Calculated properties

ScRu2Sb (Fm-3m)
functional: r2SCAN
calculated bandgap: 0.00 eV

(01-13)-oriented Li2Ti4O9 surface (P-3c1)
functional: r2SCAN
γ_surf: 1.14 J/m2

MnIr7N16 (P1)
functional: r2SCAN
E_form: 0.25 eV atom⁻¹

MnCo5Ga2 (R-3m), (01-18) surface
functional: r2SCAN
WF: 4.68 eV

GaAlBi2 (I-42d), (110) surface
functional: r2SCAN
remark: on (110), N next to Al, H to Bi
NH3 dissociation barrier relative to the adsorbed molecule at the r2SCAN level: 1.39 eV
r2SCAN E_act for surface dissociation of NH3 (gas-phase initial state): 0.11 eV
E_ads(dissociated NH3, adjacent fragments, r2SCAN): -0.32 eV
r2SCAN saddle-point energy for NH3 dissociation: 0.107 eV

DyNiSi2 (Cmcm), (111) surface, no spin
functional: r2SCAN
γ_surf: 1.61 J/m2

(103)-oriented LaIr5Si2 surface (Immm)
functional: r2SCAN
WF: 4.41 eV

BaGaN (P4/nmm)
functional: r2SCAN+rVV10
mean atomic volume: 21.6 A^3/atom

Cu2CdSnTe2Se2 (Fmm2), V_Te⁰, at the Te-rich extreme
functional: r2SCAN+rVV10
E_f: 1.49 eV

NaHoGeO4 (Pnma), ion: H, by: interstitial, directions: 1
functional: a search for hops corrected in HSE06 (with a learned potential, which alone relaxed some or all structures)
HSE06-calculated migration energy E_m of H_i along the easiest route: 0.37 eV

defect chalcopyrite HgGa2Te4 (I-4), V_Ga⁰
functional: r2SCAN+rVV10
vacancy-induced change in total magnetic moment: 1 Bohr magnetons

Cu2PtGa (P4/mmm)
functional: r2SCAN
current spin polarization P (majority minus minority): 0.00 %
minimum plasma frequency over all directions: 5.78 eV
maximum directional plasma frequency ω_p,max: 7.54 eV
ρλ figure of merit: 8.5 10⁻¹⁶ Ω m²
ρλ along the best axis: 8.1 10⁻¹⁶ Ω m²
product of bulk resistivity and mean free path along the least favourable axis: 9.7 10⁻¹⁶ Ω m²

YTa(AsO4)2(SeO4) (Cc)
functional: r2SCAN
E_form: -1.92 eV atom⁻¹

MgZrO3 (R3c), V_Zr⁰
functional: r2SCAN
vacancy-induced change in total magnetic moment: 0.00 Bohr magnetons

CdGaON (Pca2_1)
functional: r2SCAN
mean atomic volume: 13.4 A^3/atom

ScVO3 (Ibca)
functional: r2SCAN+U
remark: the magnetic order is undecided
max. atomic moment: 1.56 Bohr magnetons
μ_0M: 0.42 T
energy of the lowest non-ferromagnetic order relative to the ferromagnetic state: 0.0 meV per magnetic atom

RhInSb (Aem2)
functional: r2SCAN+rVV10
mean atomic volume: 20.3 A^3/atom

Fe53As (R32)
functional: r2SCAN
E_form: 0.13 eV atom⁻¹

MgPt5 (Cmmm), F_i
functional: r2SCAN
binding energy (BE) of one additional F atom: -0.25 eV
partial atomic volume of a single added F atom: 13.2 Å3
change in total magnetic moment of the cell on adding one F atom: 0.00 Bohr magnetons

Zr4AsTe5 (C2/m)
functional: r2SCAN
net spin moment: 0.00 μB/atom

TiO2-II (Pbcn)
functional: the study of doping limits (r2SCAN, against HSE06's band edges)
CBM energy minus n-type Fermi-level pinning energy: -0.19 eV
p-type pinning energy relative to the VBM: 1.58 eV

MgPt7 (Fm-3m)
functional: r2SCAN
crystal density: 18.96 g cm⁻³
formation energy ΔE_cp relative to the most competing phases: -18 meV per atom
cohesion energy: 5.53 eV atom⁻¹
DOS at E_F: 1.14 per eV per atom

HfTeSe4 (P2/m)
functional: vdW-DF-cx
mean atomic volume: 26.0 A^3/atom

(101)-oriented CaBe2Ge2-type CeNi2As2 surface
functional: r2SCAN
WF: 3.00 eV